Simulation summary

DFT-PBEsol run on rhombohedral caesium hexafluoroosmate(V) (CsOsF₆) (R-3) (remark: doubtful: two programs disagree under PBEsol) finished: average volume per atom = 18.4 Å^3/atom
DFT-r2SCAN run on monoclinic La₄PAsSb₂ (P2/m), -0.5% [001] uniaxial strain finished: average volume per atom = 31.9 Å^3/atom